Simulation summary

When K3Nb2AsSe11 [Cc] is calculated with AM05, the calculated band gap is 1.14 eV.

We ran LAK on K2CuIn3Se6 [C2/c, monoclinic] (lattice parameters and atomic positions from r2SCAN+rVV10) and found that its calculated band gap is 1.34 eV.